First-principles data

- NbAgCo4 [F-43m]: PET-OMat-S (machine-learned potential) (remark: without LO-TO splitting) highest zone-center phonon frequency 340 cm-1